Computed values

PBEsol predicts that Al4NAs2P (space group P3m1) (remark: without LO-TO splitting) has an ω_max(Γ) of 688 cm-1.
r2SCAN predicts that BiGa2AgTe2 (space group I-4m2) has a heat of formation of -0.20 eV/atom.
rev-vdW-DF2 gives CuSr2 (space group Fm-3m) a mean atomic volume of 36.0 Å^3/atom.
vdW-DF-cx gives InBiPb2S5 (space group Cmc21) a theoretical direct gap Eg,dir of 1.627 eV.
DD-RSH-CAM predicts that CdK2SiSe4 (space group I-42m) has a theoretical Eg of 4.02 eV.
PBEsol gives CuSc2Mg2 (space group I4/mmm) (uniaxially strained by -0.5% along [100]) a density of electronic states g(E) within roughly 0.2 eV on either side of the Fermi level of 0.889 states/eV per atom.
BLYP gives Al2Cd3O6 (space group I4/mmm) (under 6 GPa pressure) a density of electronic states g(E) within roughly 0.4 eV on either side of the Fermi level of 0.060 states/eV per atom.
r2SCAN gives SrBa2O3 (space group Immm) (uniaxially strained by +3% along [010]) an a of 3.788 angstrom, a b-axis length of 5.580 angstrom, a unit-cell parameter c of 11.47 angstrom, a crystal density of 5.620 g/cm^3, a mean nearest-neighbour (NN) spacing of 2.641 angstrom and a minimum distance from Ba to its nearest neighbors of 2.685 angstrom.